Calculated properties

Crystal	Case	Method	Remark	Minimum adsorbate–surface W–Si distance [Å]	Shortest bond from adsorbate W to surface W [Å]	d(W–F) in the adsorbate [Å]
WF adsorbed on Si-terminated tetragonal WSi2(112) precovered with 9.6 F per nm²	1.24 nm² cell	rev-vdW-DF2	the surface itself rearranges; may include a further rebuilding of the surface	2.52	3.00	1.86